DFT results

Q: What does r2SCAN+U give for Sr<sub>2</sub>ScMoO<sub>6</sub> (space group P-1)?
A: The electron effective mass is 1.00 m_e.

Q: What does r2SCAN+rVV10 give for Ca<sub>2</sub>YGaTe<sub>5</sub> (space group Cmc2<sub>1</sub>)?
A: The electron effective mass is 0.28 m_e.

Q: What does DFT-r2SCAN give for Na3LaP2 (space group P-3m1)?
A: The electron effective mass is 0.77 m_e.

Q: What does r2SCAN+rVV10 give for LiUCl<sub>6</sub> (space group C2)?
A: The electron effective mass is 6.90 m_e.

Q: What does DFT-r2SCAN give for Mg<sub>4</sub>VN<sub>4</sub> (space group P-1)?
A: The electron effective mass is 3.30 m_e.

Q: What does r2SCAN+rVV10 give for Ag2PtBr6 (space group R-3)?
A: The electron effective mass is 1.60 m_e.

Task: estimate the r2SCAN+rVV10 result for C2H9ClFeN3O3S (space group P-1).
Answer: electron effective mass 28.00 m_e

Q: What does DFT-r2SCAN give for Bi3SbO7 (space group C2221)?
A: The electron effective mass is 0.57 m_e.